amorphous InGaZnO4 quenched at 270 K/ps, O atom (bonded to 2 In and 1 Zn; to 2 In and 1 Ga without the defect; 2.59 Å from the defect) at an O vacancy holding one H (charge -1; as H on metal; the missing O was bonded to 2 In and 1 Ga; nearest metals Zn at 1.7 Å, In at 2.0 Å, In at 2.5 Å, Zn at 3.0 Å and Ga at 3.5 Å); LAK on r²SCAN geometries (remark: such values missed their lab check; a learned potential made the glass; it may ionize in a larger cell; metals trap two of the electrons, and in HSE06 such forms are almost never as stable as charge +1; the sign means little, as η is near 1); ¹⁷O C_Q: -2.09 MHz